Computed values

Within HSE06, a Si dangling bond (backed by two Si and one Ge, a model of the Pb1 centre) near the interface of SiO$_{2}$ on Si$_{0.5}$Ge$_{0.5}$(001) coherently strained to Si (1.0 Å into the Si0.5Ge0.5 from interface 1, total charge 0, reaction: Si• + H2O → Si-OH + H) (remark: one path at one site in one model; the bonds that change differ from those named; the released atom ends up bonded, not free; an end point may not be fully relaxed; not checked against measurements) is found to have a forward barrier of 1.80 eV.
Within r²SCAN+rVV10 with HSE06 band edges, a Li interstitial defect in rhombohedral indium monoselenide (remark: a lower state may be missing) is found to have a highest stable charge of 1 e and a lowest stable charge of 0.00 e.
breakdown of SiH(CH$_{3}$)$_{2}$ already adsorbed on platinum (111) into SiHCH$_{3}$* and CH$_{3}$* was studied in harmonic transition-state theory on r²SCAN+rVV10//rev-vdW-DF2 (remark: the same calculation in rev-vdW-DF2 missed its lab check on barriers; an earlier saddle may be higher; a reactant or product has no intact minimum; further bonds break past the saddle), where its log10 of the forward rate constant in s⁻¹ (200 °C) equals 12.4, its log10 of the forward rate constant in s⁻¹ (300 °C) equals 12.2 and its log10 of the forward rate constant in s⁻¹ (400 °C) equals 12.1.
Ge at the fcc Rh Σ5 (210)[001] symmetric tilt GB (one solute atom per 0.81 nm²) was studied in r2SCAN (remark: only its sign was checked against measurements; the host has moments that may be an artifact), where its Rice-Wang change in the work of separation per solute atom (negative if embrittling) (solute left where the cleavage finds it) equals -0.80 eV and its change in the work of separation per area (solute left where the cleavage finds it) equals -0.16 J/m².
SiH$_{2}$Cl$_{2}$/CoSi$_{2}$(111) (Si-terminated) with 3.4 EtCp/nm² preadsorbed (1.49 nm² cell) was studied in rev-vdW-DF2 (remark: the layer has a lower arrangement that the search missed), where its net Bader charge on the adsorbate equals -0.01 e, its work function change on adsorption equals 0.30 eV and its highest harmonic wavenumber of the adsorbate equals 2246 cm-1.
An F atom (bonded to Mo; F-Mo 1.86 Å; one of 2 alike) of intact adsorbed MoF6 on bare Al(111) (coverage 0.91 per nm²) was studied in PBEsol ΔSCF on r²SCAN+rVV10 geometries (remark: not checked against measurements; at best metastable, as a reacted form is lower; a charge-transfer final state, so the main line may lie higher), where its core-level F 1s binding-energy shift (relative to F bonded to Mo in gaseous MoF6, after adding the adsorbate-free surface's work function) equals -5.17 eV.
Within rev-vdW-DF2, *Al(CH$_{3}$)F$_{2}$ → *Al(CH$_{3}$)F + *F on Ni$_{2}$Al$_{3}$(10$\bar{1}$1) (Al-terminated) (remark: this method missed its lab check) is found to have an activation barrier from the adsorbed reactant of 0.52 eV and an energy of the transition state relative to the gas-phase reactant of -1.80 eV.
Within r²SCAN-D4//ωB97X-D3(BJ), an intermediate of the gas-phase ligand exchange Ir(Me-amd)(CO)2 + AlCl3 → IrCl(CO)2 + Al(Me-amd)Cl2 (singlet, with both the old and the new bonds; Me-amd: N,N'-dimethylacetamidinate) (remark: not checked against measurements) is found to have an enthalpy at 298 K relative to the separated reactants of -157.4 kJ/mol.